DFT (r2SCAN) run on RuSi4P4 (P1) finished: conduction-band effective mass = 0.44 m₀
DFT (r2SCAN) run on K3GeF7 (No. 127) finished: valence-band separation E_v1 − E_v2 = 0.00 eV
r2SCAN+rVV10 shifted to the HSE06 gap run on Sr3AcSb2N (No. 71) finished: n_a(589 nm) = 3.37, refractive index along the b axis at 589 nm = 3.55, refractive index at 589 nm for light polarized along c = 3.23
DFT (r2SCAN) run on YAsO (No. 44) finished: 4d-projected electron count per Y site in the occupied bands = 1.3, band center ε_4d − E_F of occupied Y states = -4.89 eV, 4s-projected electron count per As site in the occupied bands = 1.7, band center ε_4s − E_F of occupied As states = -11.19 eV, 4p-projected electron count per As site in the occupied bands = 3.4, band center ε_4p − E_F of occupied As states = -3.38 eV
DFT (r2SCAN) run on Sr6Ag5In (Immm) finished: ε_2 at 0.5 eV excluding the intraband (Drude) term = 79, ε_2 at 0.75 eV excluding the intraband (Drude) term = 33, ε_2 at 1 eV excluding the intraband (Drude) term = 14, ε_2 at 1.25 eV excluding the intraband (Drude) term = 9.1, ε_2 at 1.5 eV excluding the intraband (Drude) term = 5.4, ε_2 at 2 eV excluding the intraband (Drude) term = 5.8
DFT (r2SCAN) run on AgPdZr2F11 (C2/m) finished: 4d-projected electron count per Ag site in the occupied bands = 9.9, occupied Ag 4d band center relative to the valence band maximum = -0.75 eV, 4d-projected electron count per Pd site in the occupied bands = 8.2, occupied Pd 4d band center relative to the valence band maximum = -2.41 eV, 4d-projected electron count per Zr site in the occupied bands = 1.5, occupied Zr 4d band center relative to the valence band maximum = -5.76 eV
DFT (r2SCAN) run on Zr3CoNiCuAl3 (No. 174) finished: unscreened plasma frequency = 1.69 eV, RMS Fermi velocity = 2.67 ×10⁵ m/s, electrical resistivity times electron MFP = 50.2 ×10⁻¹⁶ Ω m², lowest plasma frequency ω_p = 0.81 eV, plasma frequency along the direction where it is highest = 2.69 eV, ρλ along the most favorable axis = 20.8 ×10⁻¹⁶ Ω m²
r2SCAN+rVV10 run on RbNaAgBi (No. 11) finished: valence-band separation E_v1 − E_v2 = 0.03 eV
DFT (r2SCAN) run on Sc6Ge2SbTe3 (C2/m) finished: R(450 nm) = 39 %, R(550 nm) = 39 %, R(633 nm) = 43 %, R(650 nm) = 45 %
DFT (r2SCAN) run on Pb3ZrTi2O9 (No. 25) finished: bandgap pressure coefficient α_P = -17.1 meV/GPa, theoretical band-gap deformation potential dE_g/d ln V = 1.21 eV, theoretical change in the smallest direct energy gap per unit volumetric strain = 0.78 eV, K = 71.1 GPa
DFT (r2SCAN) run on LaPd4Au (F-43m) finished: reflectance dip wavelength = 680 nm, R_min at the reflectivity dip = 51 %
r2SCAN+U run on V2O3F3 (No. 1) finished: largest spin magnetic moment in an atom-centered sphere = 0.67 Bohr magnetons
DFT (r2SCAN) run on CrNi3As4 (P2/m) (remark: metallic, and in good metals electrons carry most of the heat) finished: ratio of bulk modulus to shear modulus = 2.29, longitudinal wave velocity = 5.24 km/s, shear wave velocity = 2.75 km/s, average elastic wave velocity v_m = 3.08 km/s, Θ_D = 374 K, lower limit of lattice thermal conductivity = 1.0 W/(m K)
r2SCAN shifted to the HSE06 gap run on Ba5Ho8Zn4O21 (No. 87) finished: ordinary refractive index at 589 nm = 2.01, refractive index at 589 nm for light polarized along c = 2.00
DFT (r2SCAN) run on TaNbAu2 (Cmm2) finished: C11 = 193 GPa, C12 = 171 GPa, C13 = 168 GPa, C22 = 221 GPa, C23 = 130 GPa, C33 = 249 GPa
DFT (r2SCAN) run on SrZr(AsO4)2 (P-3m1) finished: E_above_hull = 46 meV atom⁻¹, cohesion energy = 5.34 eV per atom, density = 4.15 g/cm³